The etch step *RhCl + *Cl → RhCl2(g) (the Rh is an adatom, and takes Cl from the terrace) on Rh(111) with 4.0 Cl per nm² on its terrace (0.99 nm² cell) was studied in rev-vdW-DF2//r2SCAN+rVV10 (remark: not checked against measurements; its electronic state is in doubt; r2SCAN+rVV10's magnetism here may be an artefact), where its reaction energy (to the adsorbed products, before desorption) equals -0.27 eV and its reaction energy (to the adsorbed product in its lowest form found) equals -0.47 eV.

Within LDA on r2SCAN+rVV10 geometries, an MFM capacitor at 0 V (ferroelectric: tetragonal P4mm PbTiO$_{3}$ (001), both electrodes: Pt (001)) (thickness 17 cation planes, terminated by PbO, in-plane biaxial strain -2%, face-centered cubic platinum strained to match the ferroelectric, abrupt junctions, single-domain state) (remark: not checked against measurements) is found to have an out-of-plane electric field in the film (negative if it opposes the polarization) of -1.7 MV/cm.

Within ωB97M-V//ωB97X-D3(BJ), the gas-phase dissociation ZnMe(NMe2) → ZnMe + NMe2 (remark: not checked against measurements) is found to have a bond dissociation energy at 0 K of 2.95 eV.

a Ga dangling bond (two As and one O neighbours) near the interface of Al$_{2}$O$_{3}$ on Ga-terminated GaAs(001) (0.8 Å into the GaAs from interface 1, the upper cation-terminated (001) face of GaAs against Al2O3, total charge 0, reaction: Ga-H + H′2 → Ga-H′ + HH′) was studied in r2SCAN (remark: one path at one site in one model; a doubtful saddle; no saddle lies above both ends; not checked against measurements), where its reverse barrier equals 1.02 eV.

The reaction SiMe3Cl → SiMe3* + Cl* (SiMe3Cl = chlorotrimethylsilane) on bare Mo(110) (1.12 nm² cell, gas at 10 Pa) was studied in transition-state theory on r2SCAN+rVV10 (remark: this method missed its lab check on sticking probabilities), where its Arrhenius activation energy of the reaction from the adsorbed state (250 °C) equals 0.36 eV, its log10 of the prefactor of the reaction from the adsorbed state in s⁻¹ (250 °C) equals 12.1, its log10 of the rate constant of the reaction from the adsorbed state in s⁻¹ (250 °C) equals 8.6, its log10 of the reverse rate constant in s⁻¹ (250 °C) equals -7.6 and its log10 of the reaction probability per collision (250 °C) equals -0.5.

Within r2SCAN ΔSCF on r2SCAN+rVV10 geometries, a surface Si atom (bonded to 3 O, and to O of the adsorbate; 1.5 Å below the adsorbate-free surface's top heavy atom) beside reacted acetone (turned into C4H9O (with CH3 from the slab, on Si)) on amorphous SiO2 with 4.1 Si-CH3 per nm² (coverage 0.69 per nm²) (remark: its lab check passed, but had no case like this; one small patch, and a learned potential made the glass; other products may be lower) is found to have a core-level Si 2p3/2 binding energy (from the vacuum level of the adsorbate-free surface, calibrated to one measured line) of 107.80 eV, a core-level Si 2p3/2 binding-energy shift (relative to the substrate's own line) of -0.29 eV, an initial-state part of the Si 2p3/2 shift (relative to the substrate's own line) of -0.29 eV and a final-state (screening) part of the Si 2p3/2 shift (relative to the substrate's own line) of 0.00 eV.

scission of the Si–N bond in a corner Si(NH$_{2}$)-NH moiety of the Si$_{4}$(NH)$_{6}$ cage, a molecular model of silicon nitride with H substituents at the remaining corners, by H$_{3}$PO$_{4}$ in an aqueous medium (3 extra explicit H2O, [etchant] = 1 M, direct route, no adduct) was studied in ωB97M-V/C-PCM//B3LYP-D4 (remark: this method missed its lab check; the change with temperature is unreliable; ωB97M-V's Si-N barriers are far below those from measured etch rates), where its log10 of the Eyring rate per bond in s⁻¹ (80 °C, 1 mol/L of etchant) equals 8.3 and its log10 of the Eyring rate per bond in s⁻¹ (160 °C, 1 mol/L of etchant) equals 7.2.

gaseous CuEt (name: ethylcopper) was studied in ωB97M-V//ωB97X-D3(BJ), where its C 2p share of the orbital emptied by vertical ionization equals 42 %, its Cu 4s share of the orbital emptied by vertical ionization equals 30 %, its Cu 3d share of the orbital emptied by vertical ionization equals 18 %, its H 1s share of the orbital emptied by vertical ionization equals 6 % and its root-mean-square radius of the orbital emptied by vertical ionization equals 1.7 Å.